bare Cu(111) as against amorphous SiO2 with 4.1 × 10¹⁴ OH/cm², initial uptake of (cyclopentadienyl)tris(dimethylamido)hafnium after the inhibitor pivalic acid (100 Pa; a layer with a one-molecule gap in each cell wherever it stays), precursor partial pressure 10 Pa by transition-state theory on optB88-vdW//r2SCAN+rVV10 (no better than guessing on published processes) (remark: r2SCAN+rVV10 missed its lab check on sticking probabilities; first steps on ideal surfaces, not a film's selectivity; one patch of a glass that a learned potential made; the slab has a lower form; this approach missed its lab check on selectivity; uptake on Cu(111) is rough; uptake on SiO2 is rough) → lg of the substrate-to-substrate uptake rate ratio, Cu(111) divided by SiO2, T = 250 °C -5.1